DFT results

| Crystal | Space group | Method | Result |
|---|---|---|---|
| SrAu₂GaAl | No. 129 | DFT-r2SCAN | unscreened plasma energy of free electrons 5.17 eV; least unscreened plasma energy over polarisations 3.25 eV; lowest plasmon 8.63 eV; plasmonic quality −ε1/ε2 at 633 nm 1.1; sunlight absorbed by an opaque piece 27 %; daylight through a 10 nm film 30 % |
| SrCoC | No. 14 | DFT-r2SCAN | energy of formation 0.00 eV/atom |